DFT results

Within r2SCAN, an O atom (bonded to 1 In, 1 Ga and 2 Zn; to 1 In, 1 Ga and 1 Zn without the defect; 2.59 Å from the defect) at interstitial H (charge -1; as H on metal; nearest metals Zn at 1.8 Å, In at 1.9 Å, Zn at 2.5 Å, In at 3.4 Å and Zn at 3.5 Å) in InGaZnO$_{4}$ quenched into the amorphous state at 3 K ps⁻¹ (remark: such values missed their lab check; a learned potential made the glass; usually not the lowest form at this charge; includes a lasting rearrangement of the glass) is found to have an electric quadrupole coupling constant C_Q of the O-17 nucleus of 4.18 MHz and a η (EFG) of 0.71.